Computed values

Crystal, Space group, Method, Result
"lone Zr in HfO2, 2 nm on 1.4 nm of SiO2", -, HSE06 trap levels in multiphonon rate equations with Poisson's equation, log₁₀ of the threshold voltage shift ΔVth in mV -0.734
zirconium monochloride, "R-3m, no. 166", vdW-DF-cx, net magnetization 0.00 μB/atom